First-principles data

| formula | symmetry | case | theory | bulk modulus [GPa] | measured |
|---|---|---|---|---|---|
| TlMgSb | No. 129 | - | PET-OMAD-S (machine-learned potential) | 31 | - |
| KGaPH | P3m1 | - | PET-MAD-S 1.6 (machine-learned potential) | 41 | - |
| ordered In0.5Ga0.5Sb | No. 8 | - | MACE-MPA-0 (machine-learned potential) | 44 | - |
| ordered ZnHf0.5Ti0.5O3 | No. 146 | - | PBE0+SOC | 205 | - |
| SrMgAu2 | P4/mmm | - | PET-OMat-S (machine-learned potential) | 53 | - |
| Mg2ZrRh4Ge | P4/mmm | - | SevenNet-0 (machine-learned potential) | 160 | - |
| ordered Si0.25Ge0.75C | No. 215 | - | r2SCAN meta-GGA | 198 | - |
| ordered Cd0.25Hg0.25Zn0.5Te | No. 156 | - | Stillinger-Weber (force field) | 48 | - |
| HgYAuGa | F-43m | - | DFT (PBEsol) | 91 | - |
| Zn2PdNiAs2 | No. 115 | - | BEEF-vdW | 95 | - |
| Bi2HgInSb2 | No. 6 | - | HSE06 hybrid DFT | 32 | - |
| GaAl3As3Sb | Pmm2 | - | PET-MAD-S 1.6 (machine-learned potential) | 63 | - |
| AlAgSiS4 | No. 82 | - | DFT-LDA | 47 | - |
| CuAsSe | P-3m1 | - | PET-OMat-S (machine-learned potential) | 64 | - |
| CABB (Cs2AgBiBr6) | No. 225 | at 2 GPa | DFT (PBEsol) | 37 | Cs2AgBiBr6 (Fm-3m) at ambient pressure: bulk modulus = 27.3 GPa |
| Ba2PdO4 | Cmmm | - | DFT (PBEsol) | 86 | - |
| AlGa3N3Sb | No. 8 | - | DFT (PBEsol) | 125 | - |
| TaFePtPd | I-4m2 | - | DFT (PBEsol) | 243 | - |
| Au2NiMo | No. 99 | - | PET-OMat-S (machine-learned potential) | 165 | - |
| Sc2Mg2S2Se3 | No. 164 | - | rVV10 | 37 | - |
| Mg3IrNi2In3 | P-62m | - | DFT (PBEsol) | 94 | - |
| Li2PdH6 | Fm-3m | - | DFT (PBEsol) | 33 | - |
| RaP2O6 | No. 162 | - | DFT (PBEsol) | 142 | - |
| Zn2Ru4ZrGe | No. 123 | - | PET-OMat-S (machine-learned potential) | 187 | - |